{"compound": "Mg2Hg2RhNi", "space_group": "C2", "method": "DFT (PBEsol)", "crystal density [g/cm3]": 8.855, "mean nearest-neighbour distance [Å]": 2.613, "lattice constant a [Å]": 8.118, "cell length b [Å]": 6.586, "c [Å]": 5.680, "∠(a, c) of the conventional cell [°]": 131.0}
{"compound": "MgTlI3", "space_group": "P21/m", "method": "r2SCAN+rVV10", "crystal density [g/cm3]": 5.492, "mean nearest-neighbour distance [Å]": 2.984, "lattice constant a [Å]": 8.925, "cell length b [Å]": 4.335, "c [Å]": 9.610, "∠(a, c) of the conventional cell [°]": 97.70}
{"compound": "La2PdCuGe2", "space_group": "P-6m2", "method": "r2SCAN meta-GGA", "crystal density [g/cm3]": 7.234, "mean nearest-neighbour distance [Å]": 2.747, "lattice constant a [Å]": 4.313, "c [Å]": 8.452, "avg. NN distance at the Pd site (3 neighbors) [Å]": 2.490}
{"compound": "SiC", "space_group": "Amm2", "measured": "SiC (6H + 15R): density = 3.22 g/cm³ (ceramic, hot-pressed, Archimedes water immersion)", "method": "DFT (PBEsol)", "crystal density [g/cm3]": 3.129, "mean nearest-neighbour distance [Å]": 1.827, "lattice constant a [Å]": 2.907, "cell length b [Å]": 6.468, "c [Å]": 9.054, "avg. NN distance at the C site (4 neighbors) [Å]": 1.822}
{"compound": "AuIn", "space_group": "Pnma", "method": "DFT (PBEsol)", "crystal density [g/cm3]": 12.48, "mean nearest-neighbour distance [Å]": 2.798, "lattice constant a [Å]": 6.972, "cell length b [Å]": 3.843, "c [Å]": 6.194, "avg. NN distance at the In site (8 neighbors) [Å]": 2.970}
{"compound": "Cu4HfTe4", "space_group": "I-42m", "method": "r2SCAN meta-GGA", "crystal density [g/cm3]": 7.055, "mean nearest-neighbour distance [Å]": 2.613, "lattice constant a [Å]": 6.012, "c [Å]": 12.28, "avg. NN distance at the Hf site (10 neighbors) [Å]": 2.866}
{"compound": "Sr2Ca4TeSe4S", "space_group": "C2", "method": "r2SCAN meta-GGA", "crystal density [g/cm3]": 3.980, "mean nearest-neighbour distance [Å]": 2.978, "lattice constant a [Å]": 7.457, "cell length b [Å]": 12.92, "c [Å]": 7.456, "∠(a, c) of the conventional cell [°]": 109.5}
{"compound": "MoPd3Se8", "space_group": "R-3", "method": "DFT (PBEsol)", "crystal density [g/cm3]": 7.578, "mean nearest-neighbour distance [Å]": 2.494, "lattice constant a [Å]": 8.691, "c [Å]": 10.52, "mean Pd–neighbor distance (6 nearest neighbors) [Å]": 2.573, "mean Mo–neighbor distance (6 nearest neighbors) [Å]": 2.481}